## YTaO4 (#4)
PBEsol results
theoretical band gap: 3.1 eV
observed: YTaO4 (phase not stated): optical gap = 5.2 eV (luminescence excitation spectrum)